optB88-vdW on rev-vdW-DF2 geometries gives an ordered monolayer of the phosphonic acid C6H7O3P (R-PO(OH)2 → RPO3H* + ½ H2, R = phenyl) on clean NiAl(110) surface (remark: this kind of calculation missed its lab check) a molecular surface concentration (3.46 or 4.33, whichever has the lower energy per molecule) of 3.46 molecules/nm².

optB88-vdW on rev-vdW-DF2 geometries predicts that an ordered monolayer of the amine C6H7N (R-NH2 → RNH2*, R = phenyl) on (111) face of bare aluminum (remark: this kind of calculation missed its lab check; at one density or more, not every molecule is bonded to the surface) has a grafting density giving the lowest per-molecule energy (of 3.63, 4.15 and 4.84) of 4.15 molecules/nm².